Within scalar-relativistic PBE0, an isolated pair of neutral In and Os atoms (lowest electronic state found, classical scattering by the repulsive part of the potential, by centre-of-mass energy) (remark: not checked against measurements) is found to have a momentum-transfer cross section (at 100 eV) of 5.52 Å², a momentum-transfer cross section (at 300 eV) of 3.59 Å², a momentum-transfer cross section (at 1000 eV) of 2.08 Å² and a momentum-transfer cross section (at 3000 eV) of 1.18 Å². Within CCSD(T)//ωB97X-D3(BJ), gaseous SiMe3(NCO) (name: (isocyanato)trimethylsilane) (remark: not checked against measurements) is found to have a vertical ionization energy of 10.47 eV and an adiabatic ionization energy of 9.78 eV. Within rev-vdW-DF2, a layer of CO adsorbed on the silicon-terminated (021) face of C49-TiSi₂ (indexed with a < c < b) (simulation cell of 1.36 nm² in the surface plane) is found to have a work function (11.1 per nm²) of 5.45 eV, a mean Bader charge per adsorbate (11.1 per nm²) of -0.46 e, a work function (11.8 per nm²) of 5.43 eV and a mean Bader charge per adsorbate (11.8 per nm²) of -0.47 e. CHC on CN/Ru(0001) at a precoverage of 3.9 CN/nm² (simulation cell of 1.02 nm² in the surface plane) was studied in RPBE//rev-vdW-DF2 (remark: the same calculation in rev-vdW-DF2 missed its lab check on clean surfaces), where its formation energy (against CH4(g) and H2(g)) equals 3.21 eV and its change in adsorption energy from the clean surface (positive if weaker) equals 0.63 eV. an isolated neutral Kr–In atom pair (lowest electronic state found, head-on collision, vs. center-of-mass energy) was studied in scalar-relativistic MP2 (remark: not checked against measurements), where its distance of closest approach (at 1000 eV) equals 0.676 Å and its distance of closest approach (at 3000 eV) equals 0.4761 Å. NH3 adsorbed on Si(110), with one H on each top Si atom (coverage 0.80 per nm², intact) was studied in rev-vdW-DF2//r2SCAN+rVV10 (remark: not checked against measurements), where its adsorption energy (negative if bound) equals -0.15 eV. anatase TiO₂:Si (3 Si_Ti per 8 f.u.) (one SQS supercell relaxed to zero stress, P2 symmetry) was studied in r2SCAN+rVV10 (remark: not checked against measurements), where its mean bond length of Si equals 1.795 Å, its effective coordination number of Si equals 6, its mean bond length of Ti equals 1.934 Å and its effective coordination number of Ti equals 5.9. the gas-phase dissociative ionization e⁻ + ZnCpMe → ZnMe⁺ + Cp + 2 e⁻ was studied in B2GP-PLYP-D3(BJ)//ωB97X-D3(BJ) (remark: not checked against measurements), where its thermochemical threshold energy at 0 K equals 10.33 eV. Within HSE, Cl on O's site next to a vacancy of Al in alpha-Al2O3 [R-3c] (charge -1, spin 1/2, about C1 symmetry, nucleus: O with 4 Al at 1.85 to 2.08 Å, 2.31 Å from the atom with the most spin) is found to have a principal ¹⁷O hyperfine value (smallest in size) of -9.06 MHz, a principal ¹⁷O hyperfine value (middle in size) of -9.24 MHz, a principal ¹⁷O hyperfine value (largest in size) of -67.9 MHz and a core-polarization part of the isotropic ¹⁷O hyperfine coupling of 15.9 MHz. CNH₂* → CNH* + H* on Co/Si-terminated CoSi(100) was studied in harmonic transition-state theory on optB88-vdW//rev-vdW-DF2 (remark: the same calculation in rev-vdW-DF2 missed its lab check on barriers), where its log10 of the forward rate constant in s⁻¹ (200 °C) equals 6.6, its log10 of the forward rate constant in s⁻¹ (300 °C) equals 7.7, its log10 of the forward rate constant in s⁻¹ (400 °C) equals 8.6 and its log10 of the backward rate constant in s⁻¹ (300 °C, per site at unit coverages) equals 3.2. Br on N's site in InAl7N8 [Cm] (an ordered alloy, on the 2a site with 4 Al neighbours at a mean 1.94 Å, with the pure elements as reservoirs) was studied in r2SCAN with HSE06 band edges (remark: a lower state may be missing; not converged with the cell's size; not checked against measurements), where its formation energy with Fermi level in mid gap equals 3.15 eV and its most stable charge with Fermi level in mid gap equals 2 e. One Ar atom in B/P co-doped amorphous silica (3 B and 2 P per 14 Si, Si₂₈B₆P₄O₇₅ supercell) (at the bottleneck window of one cell, a ring made up of 5 Si, 1 B, 1 P and 7 O, centered 2.04 Å from the nearest atom of the guest-free glass, shortest contact r(Ar···O) = 2.60 Å) was studied in r2SCAN+rVV10 (remark: the glass is a bond-switching model), where its length of the hop over the barrier equals 4.9 Å, its largest net move of an atom of the glass in the hop over the barrier equals 0.5 Å, its barrier of that single hop from its shallower side (at coarser settings) equals 0.57 eV and its barrier of that single hop from its deeper side (at coarser settings) equals 1.16 eV. Within r²SCAN, an O atom (neighbours Ga at 1.89 Å (which has 4 O), Zn at 1.98 Å (4 O), Zn at 2.07 Å (4 O), In at 2.24 Å (5 O); 3.23 Å from the defect) at an O vacancy (charge +2; the missing O was bonded to 1 In, 1 Ga and 1 Zn; nearest metals Zn at 2.0 Å, Ga at 2.3 Å, In at 2.5 Å, Ga at 3.1 Å and Ga at 3.3 Å) in amorphous InGaZnO4 (remark: such values missed their lab check; a learned potential made the glass) is found to have a quadrupole coupling C_Q of ¹⁷O of -1.88 MHz and a field-gradient asymmetry η of 0.50. Interstitial B in tetragonal WSi₂ (tungsten silicide) [I4/mmm, No. 139] (lowest-energy site, B coordinated by 4 Si and 4 W) was studied in r²SCAN (remark: rough, from a coarse k-mesh), where its relaxation volume equals 6.5 Å³. N on O's site in amorphous In-Ga-Zn oxide (In:Ga:Zn = 2:1:3) was studied in r²SCAN (remark: a learned potential made the glass; not checked against measurements, and a related check on crystals missed), where its standard deviation over sites of the transition level (+1/-1) equals 0.32 eV and its standard deviation over sites of the transition level above valence band (+1/-1) equals 0.31 eV. Within ωB97M-V/C-PCM//B3LYP-D4, the Sn-O bond-breaking step in the wet etch of Sn(OH)₃-OSi(OH)₃ (cluster model of Sn silicate) by aqueous HF with H₃O⁺ (3 more waters included explicitly, 1 mol dm⁻³ etchant with its components already associated, metal first takes up the new ligand) (remark: this method missed its lab check; the metal has fewer neighbors than in many solids, so may react far more easily than its film; the metal may hold too few waters; ωB97M-V's barriers on metals are below measured ones; forms with a further bridge, which can be much lower, were left out) is found to have a Gibbs energy barrier at 25 °C (largest rise from the reactants or any minimum reached first) of 90.2 kJ/mol and a log10 of the Eyring rate per bond in s⁻¹ (25 °C, 1 mol/L of preassociated etchant) of -3.0. an O vacancy near the interface of monoclinic HfO2(001) on amorphous SiO2 (6.2 Å into the amorphous SiO2 from interface 2, at a site bonded to 2 Si) was studied in HSE (remark: one site in one model; a metastable level; includes a wider rearrangement of the stack; this method missed its lab check), where its transition level above valence band of monoclinic HfO2 (+1/0) equals 2.16 eV, its transition level below conduction band of monoclinic HfO2 (+1/0) equals 3.52 eV, its transition level above valence band of amorphous SiO2 (+1/0) equals 2.76 eV and its transition level below conduction band of amorphous SiO2 (+1/0) equals 4.71 eV. Within HISS, an Ir substitutional on Si in α-quartz silicon(IV) oxide (M_tot = 0 μ_B at q = +1, M_tot = 1 μ_B at q = 0, metastable state at q = 0) (remark: such values missed their lab check) is found to have a relaxation energy (charge +1, from the geometry of charge 0) of 1.37 eV, a Huang Rhys factor (charge +1, from the geometry of charge 0) of 51, an effective phonon energy (charge +1, along the +1/0 configuration coordinate) of 21 meV, a relaxation energy (charge 0, from the geometry of charge +1) of 1.63 eV, a Huang Rhys factor (charge 0, from the geometry of charge +1) of 51 and an effective phonon energy (charge 0, along the +1/0 configuration coordinate) of 27 meV. gaseous ZnEt2(SMe2) was studied in PBE0-D3(BJ), where its Zn-C distance (centre to ligand) equals 1.957 Å, its Zn-S distance (centre to ligand) equals 2.822 Å, its intrinsic atomic orbital charge on the central Zn equals 1.17 e and its Bader charge on the central Zn equals 0.81 e. HBr adsorbed on fluorinated bixbyite In2O3(111), with 3.4 bridging F per nm² (coverage 0.56 per nm², reacted: split into Br (on In) and H (on O), 1 Br-H bond opened) was studied in rev-vdW-DF2//r2SCAN+rVV10 (remark: not checked against measurements; other products may be lower), where its reactive adsorption energy from the gas (negative if exothermic) equals -1.74 eV. Within ωB97M-V/SMD//B3LYP-D4, the third transition state in the aqueous cleavage of the Ge-H bond of GeH(GeH3)2-H (a cluster model of germanium) by OH⁻ (2 further explicit waters, etchant at 1 mol/L, associative path; at this point: H transfer) is found to have an intrinsic atomic orbital charge on the central Ge of 0.57 e and an intrinsic atomic orbital charge on the leaving H of -0.47 e. Within HSE06 ΔSCF on r2SCAN geometries, an In substitutional on Zn neighboring a N substitutional on O in wurtzite zinc monoxide [P6₃mc, No. 186] (charge 0, atom: In with 1 N at 2.04 Å and 3 O at 2.09 Å, part of the defect) (remark: such values missed their lab check, which had only other elements) is found to have a core-level In 3d binding-energy shift (relative to In on Zn's site at charge +1) of -1.09 eV. Within harmonic transition-state theory on RPBE//rev-vdW-DF2, SiH₃SiH₂(ads) → SiH₃(ads) + SiH₂(ads) on RhSi(011) with Si termination, MnP structure type, axes b < a < c (remark: the saddle has no imaginary mode on a rigid slab; the saddle is mainly another motion than the bond's breaking) is found to have a log10 of the backward rate constant in s⁻¹ (300 °C, per site at unit coverages) of 5.2. Hᵢ diffusion in hexagonal NbN (niobium(III) nitride) [P6̄m2, No. 187] (∥ [001] (fastest axis), w/o tunneling) was studied in r2SCAN+rVV10 + harmonic transition-state theory on rescaled r2SCAN geometries and vibrations (remark: not checked against measurements), where its log10 of the diffusivity in m²/s (100 °C) equals -24.0, its log10 of the diffusivity in m²/s (400 °C) equals -15.7, its log10 of the diffusivity in m²/s (800 °C) equals -11.7, its activation energy of diffusion (Arrhenius slope at 400 °C) equals 1.40 eV and its log10 of the diffusion prefactor D0 in m²/s (400 °C) equals -5.2. Within HSE, Al on Ti's site next to a vacancy of O in rutile TiO2 [P42/mnm] (charge 0, spin 1/2, about C1 symmetry, nucleus: Ti with 6 O at 1.91 to 2.01 Å, 3.54 Å from the atom with the most spin) (remark: not checked against measurements) is found to have a quadrupole coupling eQVzz/h of ⁴⁷Ti of 15.3 MHz and a field-gradient asymmetry η of 0.64. Within RPBE//rev-vdW-DF2, CH₃C(CH₃)OH* dissociation to CH₃C(CH₂)OH* + H* at the (110) surface of molybdenum is found to have an activation barrier from the adsorbed reactant of 0.39 eV. a vacuum-separated ZrO₂ (1̄01) slab containing 8 cation layers and constructed from the monoclinic structure (space group P21/c) (35 Å² surface cell, 3 HCl added to each of the top and bottom faces) was studied in r2SCAN+rVV10 (remark: not checked against measurements), where its change from the bulk in the spacing between cation layers 1 and 2 (counted from the surface, mean of both faces) equals 3.9 %, its change from the bulk in the spacing between cation layers 2 and 3 (counted from the surface, mean of both faces) equals 1.4 %, its change from the bulk in the spacing between cation layers 3 and 4 (counted from the surface, mean of both faces) equals 0.5 % and its change from the bulk in the spacing between cation layers 4 and 5 (counted from the surface, mean of both faces) equals 1.5 %. Within DD-RSH-CAM, a Fe substitutional on Ge in quartz-type germanium(IV) oxide (remark: the carriers may be the host's own; a charge may not be stable; this method missed its lab check) is found to have a highest stable charge of 2 e. Within r²SCAN, F at the Σ5 (310)[001] symmetric tilt grain boundary of Ir (fcc) (solute concentration per unit boundary area: 1.07 nm⁻²) (remark: this method missed its lab check) is found to have a segregation energy from its most stable site in bulk Ir (negative if bound) (most stable site) of -1.74 eV. the gas-phase reaction AlH2(iPr-amd) → AlH2(CH3) + CH3CH(CH3)NC(CH3)NCHCH3 (iPr-amd: N,N'-diisopropylacetamidinate) was studied in CCSD(T)//PBE0-D3(BJ) (remark: the same calculation in ωB97M-V missed its lab check), where its reaction enthalpy at 298 K equals 270.1 kJ/mol. Within r2SCAN+rVV10, a 4-atom Al cluster on bare GaAs(110) (lowest form found, unreacted with the surface) (remark: this method missed its lab check; the flat form isn't level) is found to have a binding energy per atom against isolated adatoms (positive if bound) of 0.68 eV, an energy per atom relative to the bulk metal of 0.76 eV, a binding energy per atom against free atoms (positive if bound) of 2.98 eV and an energy to split into adsorbed clusters of 2 and 2 atoms of 1.57 eV. a 4-atom Pt cluster on bare monoclinic HfO2(-111) (unreacted with the surface) was studied in HSE06+D3(BJ)//r2SCAN+rVV10 (remark: the same calculation in r2SCAN+rVV10 missed its lab check), where its energy of the heaped or upright form less the flat-lying form equals -0.71 eV.